Simulation summary

* Sc2HfTiN4 [R-3m]: DFT (PBEsol) modulus of rigidity 185 GPa, Young's modulus E 445 GPa
* Dy6MgSc2HfSe11S3 [P2/m]: r2SCAN+rVV10 modulus of rigidity 39 GPa, Young's modulus E 101 GPa
* Ca3Mg2Al4Si4As2 [C2/m]: DFT (r2SCAN) modulus of rigidity 46 GPa, Young's modulus E 109 GPa
* ordered Sn0.125Ge0.75Si0.125 [I-42m]: DFT (r2SCAN) modulus of rigidity 51 GPa, Young's modulus E 124 GPa